Simulation summary

## Na4PdPtH4 (space group P4/mmm, #123)
DFT-r2SCAN results
formation energy: -0.35 eV per atom

## Na3NdEr2Se6 (space group C2/m, #12)
r2SCAN+rVV10 results
remark: 4f levels left out
computed least direct gap: 2.61 eV

## MgTiIr2 (space group P4/mmm, #123)
DFT-r2SCAN results
interband ε2 (0.5 eV): 47
interband ε2 (0.75 eV): 42
interband ε2 (1 eV): 35
interband ε2 (1.25 eV): 30
interband ε2 (1.5 eV): 30
interband ε2 (2 eV): 31

## Sr2LaNbN4 (space group Pmn21)
DFT-r2SCAN results
electrons per atom (filled shells, La 5d): 1.7
band centre from the valence band top (filled shells, La 5d): -2.04 eV
electrons per atom (filled shells, La 4f): 0.2
band centre from the valence band top (filled shells, La 4f): -1.31 eV
electrons per atom (filled shells, Nb 4d): 3.3
band centre from the valence band top (filled shells, Nb 4d): -2.50 eV

## Zr2AuZn2 (space group P4/mbm, #127)
DFT-r2SCAN results
mean Bader charge (Zr): 1.46 e
mean Bader charge (Au): -1.45 e
mean Bader charge (Zn): -0.74 e

## Ti4IrAg (space group P4/mmm, #123)
DFT-r2SCAN results
unscreened plasma energy of free electrons: 3.30 eV
least unscreened plasma energy over polarisations: 2.51 eV
lowest plasmon: 11.27 eV
sunlight absorbed by an opaque piece: 41 %
daylight through a 10 nm film: 15 %
width of hyperbolic range: 0.00 eV

## YAc3O6 (space group R-3, #148)
DFT-r2SCAN results
mean Bader basin volume (Y): 12.9 Å³
mean Bader basin volume (Ac): 23.6 Å³
mean Bader basin volume (O): 17.8 Å³

## La4Pd12Sn (space group Im-3m)
DFT-r2SCAN results
interband ε2 (0.5 eV): 36
interband ε2 (0.75 eV): 25
interband ε2 (1 eV): 29
interband ε2 (1.25 eV): 24
interband ε2 (1.5 eV): 17
interband ε2 (2 eV): 16

## Ba2MnTaO6 (space group Pnma, #62)
r2SCAN+U results
electron density of states mass: 3.7 m_e
effective density of conduction states at 300 K: 1.8e+20 per cm³
distance to the next conduction band of its spin: 0.00 eV
hole mass: 1.3 m_e
hole density of states mass: 1.4 m_e
effective density of valence states at 300 K: 4e+19 per cm³

## LiYMo2O8 (space group P-1, #2)
DFT-r2SCAN results
electron mass (at 18° from a): 9.6 m_e
electron mass (at 4° from [110]): 24 m_e

## K2AuBr7 (space group I4/mmm, #139)
r2SCAN+rVV10 results
field gradient Vzz (K): 0.007 ×10²¹ V/m²
field gradient's asymmetry (K): 0.00
quadrupole coupling size (K): 0.0098 MHz
highest NQR line (K): 0.0049 MHz

## CaLa2Ag9 (space group R-3m, #166)
DFT-r2SCAN results
formation energy: -0.19 eV per atom

## NaNiInCl6 (space group P-31c, #163)
r2SCAN+U results
quadrupole coupling size (Ni): 0.469 MHz
highest NQR line (Ni): 0.234 MHz
field gradient Vzz (In): 1.53 ×10²¹ V/m²
field gradient's asymmetry (In): 0.00
quadrupole coupling size (In): 28.6 MHz
highest NQR line (In): 4.76 MHz

## CeCd3P3 (space group P6_3/mmc, #194)
DFT-r2SCAN results
volume: 24.1 Å³ per atom

## Hf5PdSb3 (space group P6_3/mcm, #193), Mössbauer hyperfine parameters of 121Sb
DFT-r2SCAN results
isomer shift against InSb (Sb): 2.10 mm/s
quadrupole coupling (Sb): 0.78 mm/s
field gradient Vzz (Sb): -1.79 ×10²¹ V/m²
field gradient's asymmetry (Sb): 0.46

## Ca2Ag3Zn5 (space group P-4m2, #115)
DFT-r2SCAN results
interband ε2 (0.5 eV): 133
interband ε2 (0.75 eV): 73
interband ε2 (1 eV): 39
interband ε2 (1.25 eV): 25
interband ε2 (1.5 eV): 17
interband ε2 (2 eV): 8.5

## C7H9CuIN (space group C2/c, #15)
r2SCAN+rVV10 results
energy above hull: 143 meV/atom
cohesive energy: 4.59 eV/atom
density: 2.41 g/cm³
formation energy with spin-orbit coupling: -0.098 eV/atom

## La3Rh2Cu2Ge4 (space group Immm)
DFT-r2SCAN results
absorption of a small sphere in water (400 to 700 nm): 17 μm²/μm³
absorption of a small sphere in water (700 to 1350 nm): 6.3 μm²/μm³

## TiTaNb4 (space group C2/m, #12)
DFT-r2SCAN results
interband ε2 (3 eV): 17
interband ε2 (5 eV): 19

## Sr2Sc2Bi2P (space group I4/mmm, #139)
r2SCAN+rVV10 results
nearest neighbours (Sc–P): 2.48 Å
nearest neighbours (Sr–P): 2.94 Å
nearest neighbours (Sc–Bi): 3.27 Å

## BaO (space group Pm-3n)
r2SCAN + spin-orbit coupling results
valence spin splitting: 0.00 meV
valence spin splitting coefficient α: 0.00 eV Å
conduction spin splitting: 0.00 meV
conduction spin splitting coefficient α: 0.00 eV Å

## CeNiP (space group P6_3/mmc, #194)
DFT-r2SCAN results
mean Bader basin volume (Ce): 19.4 Å³
mean Bader basin volume (Ni): 14.7 Å³
mean Bader basin volume (P): 19.8 Å³

## Li2SrSnS4 (space group I-42m)
DFT-r2SCAN results
distance to the next valence band: 0.39 eV

## CsK2Cu3P2 (space group R-3m, #166)
r2SCAN+rVV10 results
quadrupole coupling size (K): 1.38 MHz
highest NQR line (K): 0.690 MHz
field gradient Vzz (Cu): -10.0 ×10²¹ V/m²
field gradient's asymmetry (Cu): 0.02
quadrupole coupling size (Cu): 53.3 MHz
highest NQR line (Cu): 26.6 MHz

## SrYAlS4 (space group P2_1/m, #11)
DFT-r2SCAN results
formation energy: -2.02 eV per atom

## Ba3Mg7Zn2 (space group R-3m)
DFT-r2SCAN results
remark: metallic, and in good metals electrons carry most of the heat
bulk over shear modulus: 3.02
longitudinal sound speed: 3.41 km/s
transverse sound speed: 1.64 km/s
mean sound speed: 1.84 km/s
Debye temperature: 177 K
minimum lattice thermal conductivity: 0.39 W/(m K)

## NH4MnBr3 (space group P6_3, #173)
r2SCAN+U+rVV10 results
computed least direct gap: 4.03 eV

## Mg14NiMnO16 (space group P4/mmm, #123)
r2SCAN+U shifted to the HSE06 gap results
onset of direct absorption at 1 per μm: 4.27 eV
computed onset above band gap: 0.33 eV
onset of direct absorption at 10 per μm: 5.70 eV
direct absorption at 589 nm: 0.00 per μm
efficiency of an ideal solar cell 0.5 μm thick by direct absorption: 0.0 %

## CaV2O(PO4)2 (space group Pnma, #62)
r2SCAN+U results
Curie temperature: 27 K
mean field temperature: 113 K
Curie Weiss temperature: 111 K
magnon bandwidth: 49 meV
spin wave stiffness: 17 meV Å²
exchange stiffness: 0.16 pJ/m

## Mg3NiCu2 (space group Cmmm)
DFT-r2SCAN results
width of hyperbolic range: 0.00 eV
mean interband ε2 from 800 to 2500 nm: 24

## L12 Cu3Al
DFT-r2SCAN results
absorption of a small sphere in water (400 to 700 nm): 25 μm²/μm³
absorption of a small sphere in water (700 to 1350 nm): 0.74 μm²/μm³

## Y6C2S (space group C2/m, #12)
DFT-r2SCAN results
elastic constant (C46): 17.5 GPa